DFT results

PbSe, sheet, -1% biaxial strain in its plane / PBEsol / softest optical mode frequency at q = 0 (negative if unstable) 37.62 cm^-1
Cs2AgCr3F12 (space group R-3m) / PBE+U / magnetic moment per atom 0.50 μB/atom
wurtzite Si0.5Ge0.5 (space group P6_3mc), +4.5% biaxial strain parallel to (0001), zero out-of-plane strain / r²SCAN (remark: doubtful: the gap is so narrow that the bands may be crossed or inverted) / calculated electronic band gap 0.04 eV [observed: Si0.5Ge0.5 (alloy, amorphous): optical gap 1.43 eV (film, hydrogenated a-Si,Ge:H, about 50 at.% Ge, magnetron sputtered, Tauc plot)]
Nb2WSnSe8 (space group Imm2) / GFN1-xTB (tight binding) (remark: doubtful: it relaxed to a cell whose proportions differ from the given one's by over 8%) / cell volume per atom 20.2 Å³/atom